| formula | symmetry | system | method | result |
|---|---|---|---|---|
| Co₇Ag | P6̄m2 | uniaxial strain ∥ [112̄0]: +2.4%, transverse dimensions constant | DFT-PBEsol | mean distance to the nearest neighbour 2.456 Å; shortest distance from Ag to its first shell of neighbours 2.535 Å; longest distance from Ag to its first shell of neighbours 2.585 Å |
| WRu | Pm3̄m | in the TiRu lattice | DFT-r2SCAN | mean distance to the nearest neighbour 2.655 Å; mean distance from the W site to its 8 nearest neighbours 2.655 Å |
| kotulskite (PdTe) | P63/mmc | +1.5% shear strain between [1-100] and [0001] | DFT-r2SCAN | mean distance to the nearest neighbour 2.793 Å; shortest distance from Te to its first shell of neighbours 2.791 Å; longest distance from Te to its first shell of neighbours 2.828 Å |
| Pd₈Sn₂Bi | C2/m | uniaxial strain ∥ [100]: +1.6%, transverse dimensions constant | DFT-r2SCAN | mean distance to the nearest neighbour 2.695 Å; shortest distance from Sn to its first shell of neighbours 2.670 Å; longest distance from Sn to its first shell of neighbours 2.773 Å |